First-principles data

1. non-polar orthorhombic (Pbcn) HfO2 with Y on 6.25% of the cation sites and compensating vacancies on 1.56% of the O sites, with the dopants filling adjacent cation planes in turn, normal to the polar phase's c axis, stress-free, Hf30Y2O63 cell: HSE06 on r2SCAN+rVV10 geometries (remark: not checked against measurements) calculated E_g (counting any defect levels) 5.2 eV
2. bilayer of GaSe-type Ga2SeTe (Se-Ga-Ga-Te from the bottom) on SnSe2 in AbC AccA stacking, site order bottom to top, uppercase = anion, coherently strained layers: r2SCAN+rVV10 (remark: not checked against measurements) calculated E_g 0.3 eV
3. tetragonal (P42/nmc) ZrO2 with Mg on 6.25% of the cation sites and Ta on 12.5% of the cation sites, stress-free, one quasi-random Zr26Ta4Mg2O64 cell: hybrid DFT (HSE06) (remark: not checked against measurements; the tetragonal cell is distorted, and is tetragonal only on average) calculated E_g (counting any defect levels) 5.3 eV
4. calcium-doped wurtzite ZnO (25% of cation sites), (0001) film, +3% epitaxial strain, one Zn36Ca12O48 SQS supercell: r2SCAN+rVV10 (remark: the same calculation in HSE06 missed its lab check) calculated E_g (counting any defect levels) 1.9 eV
5. wurtzite-type MgO supercell (16 f.u.) with 8 Zn substituting for Mg, SG P1, 1 SQS cell, unstressed: HSE06 on r2SCAN+rVV10 geometries (remark: not checked against measurements; the wurtzite cell's phonons weren't tested) calculated E_g 3.8 eV
6. wurtzite Al0.75Sc0.25N with Ca on 4.17% of the cation sites and O on 4.17% of the anion sites, stress-free, one quasi-random Al34Sc12Ca2N46O2 cell, lowest unconstrained path found for polarization reversal in 48 formula units: HSE06 on r2SCAN+rVV10 geometries calculated E_g (at the transition state) 4.2 eV
7. perovskite BaZrO3 with 1 Y for Zr and 1 Ta for Zr in 8 formula units, lowest arrangement found, stress-free, space group P4/m: DD-PBE0 on r2SCAN+rVV10 geometries (remark: not checked against measurements) calculated E_g 4.8 eV
8. Al/Cl co-substituted polar orthorhombic ZrO2, Al at 3.12% of the cation sublattice and Cl at 1.56% of the anion sublattice, fully relaxed Zr31AlO63Cl supercell, one special quasi-random structure: DFT (r2SCAN) (remark: not checked against measurements) calculated E_g (counting any defect levels) 4.4 eV
9. pair of Al2Te3 monolayers isostructural with α-In2Se3 and stacked fourfold side to fourfold side as AcBbA (lower) and BcCaB (upper), stacking sequence read from the bottom up, capital letters denote anions: HSE06 on r2SCAN+rVV10 geometries (remark: not checked against measurements) calculated E_g 1.3 eV
10. wurtzite AlN with Y on 33.3% of the cation sites, (0001) film at -3% biaxial strain, one quasi-random Al32Y16N48 cell, uniform polarization reversal through the layered hexagonal structure: HSE06 on r2SCAN+rVV10 geometries calculated E_g (at the transition state) 2.6 eV
11. (110)-oriented SrTiO3/CaTiO3 perovskite superlattice, layers alternately 2 and 2 cation planes thick, unstressed cell, SG P-1: DD-PBE0 on r2SCAN+rVV10 geometries (remark: not checked against measurements) calculated E_g 3.7 eV
12. Y,W co-doped antipolar orthorhombic Pbca ZrO2 with 6.25% Y and 3.12% W on the cation sites, fully relaxed Zr29Y2WO64 supercell, one special quasi-random structure: r2SCAN+rVV10 (remark: not checked against measurements) calculated E_g (counting any defect levels) 3.0 eV
13. beryllium- and germanium-codoped wurtzite GaN, with 25% and 25% of cation sites occupied, respectively, zero stress, one Ga24Be12Ge12N48 SQS supercell, coherent switching path through the planar layered-hexagonal structure: HSE06 on r2SCAN+rVV10 geometries calculated E_g (at the transition state) 1.9 eV
14. wurtzite Al0.75Sc0.25N doped with Hf (6.25% of cation sites), charge-compensated by cation vacancies (2.08% of cation sites), film orientation (0001), -1% biaxial strain, single quasi-random Al32Sc12Hf3N48 supercell, lowest unconstrained path located for switching 48 formula units: HSE06 on r2SCAN+rVV10 geometries calculated E_g (at the transition state) 3.6 eV
15. HfO2:(La,Nb) in the polar Pca2₁ phase, on 6.25% and 6.25% of cation sites respectively, -2% biaxially strained (001) film, disorder represented by a single Hf28La2Nb2O64 SQS, concerted polarization flip, polar and spacer layers exchanging roles: HSE06 on r2SCAN+rVV10 geometries calculated E_g (at the transition state) 4.7 eV
16. antipolar orthorhombic (Pbca) Hf0.5Zr0.5O2 with Se on 1.56% of the anion sites, fully relaxed Hf16Zr16O63Se supercell, one special quasi-random structure: HSE06 on r2SCAN+rVV10 geometries (remark: not checked against measurements) calculated E_g (counting any defect levels) 4.2 eV